First-principles data

r²SCAN+rVV10 predicts that half-Heusler ZrIrSb has a total magnetic moment per atom of 0.00 μ_B/atom.
r2SCAN predicts that LaTc4Si2 (space group Cmmm) has a total magnetic moment per atom of 0.00 μ_B/atom.
r2SCAN predicts that Ac3I (space group P-6m2) has a total magnetic moment per atom of 0.00 μ_B/atom.
r²SCAN+rVV10 gives LiNbNi2Bi2 (space group I-42d) a total magnetic moment per atom of 0.00 μ_B/atom.
r2SCAN predicts that tetragonal barium metatitanate has a total magnetic moment per atom of 0.00 μ_B/atom.
HSE06 gives Th3P4 (space group I-43d) a total magnetic moment per atom of 0.00 μ_B/atom.
r2SCAN predicts that Mg4Rh3Sb (space group Im-3m) has a total magnetic moment per atom of 0.00 μ_B/atom.
r2SCAN predicts that YZr3S6 (space group C2/m) has a total magnetic moment per atom of 0.00 μ_B/atom.